First-principles data

1. one Ag atom replacing an Ni atom in the topmost plane of the spin-polarized, ferromagnetic Ni(100) surface: r²SCAN+rVV10 on rescaled rev-vdW-DF2 geometries (remark: the same calculation in rev-vdW-DF2 missed its lab check on pure metals) ΔE for host + Ag(s) → host with Ag replacing one Ni + Ni(s, ferromagnetic) -0.15 eV, energy change on moving the impurity to this site from an equivalent site 5.2 Å below the surface -1.43 eV
2. Al-terminated NiAl(100) with one Ni atom 4.3 Å below the surface replaced by Sb: BEEF-vdW on rescaled rev-vdW-DF2 geometries (remark: the same calculation in rev-vdW-DF2 missed its lab check on pure metals; the clean slab may be magnetic) incorporation energy of Sb in place of Ni (Sb supplied by gaseous SbH3 minus 3/2 H2, removed atom added to the ferromagnetic Ni crystal) 2.64 eV